Simulation summary

We ran DFT-PBEsol on ordered Hf0.75Ti0.25C in Pm-3m (remark: without LO-TO splitting) and found that its maximum zone-center phonon frequency (no LO-TO splitting) is 605 cm-1.
When Ca2Sc2O5 in P4/mmm is calculated with DFT-HSE06 (remark: without LO-TO splitting), the maximum zone-center phonon frequency (no LO-TO splitting) is 797 cm-1.
We ran DFT-PBEsol on Zr3Ti3Zn2Si in P-62m (remark: without LO-TO splitting) and found that its maximum zone-center phonon frequency (no LO-TO splitting) is 397 cm-1.
We ran DFT-PBEsol on GeSi7 in Cm (on the lattice of SnSi7) (remark: without LO-TO splitting) and found that its maximum zone-center phonon frequency (no LO-TO splitting) is 471 cm-1.
We ran DFT-r2SCAN on B4P3Sb in P3m1 (-0.5% [1-100] uniaxial strain) (remark: without LO-TO splitting) and found that its maximum zone-center phonon frequency (no LO-TO splitting) is 802 cm-1.
We ran DFT-HSE06 on TiNb2CN2 in P-3m1 (remark: without LO-TO splitting) and found that its maximum zone-center phonon frequency (no LO-TO splitting) is 683 cm-1.
When Cd4HgSeTe4 in I-4 (-2.4% uniaxial strain along [110]) is calculated with DFT-HSE06 (remark: without LO-TO splitting), the maximum zone-center phonon frequency (no LO-TO splitting) is 172 cm-1.
We ran DFT-PBEsol on InAlB2P4 in Pmm2 (remark: without LO-TO splitting) and found that its maximum zone-center phonon frequency (no LO-TO splitting) is 652 cm-1.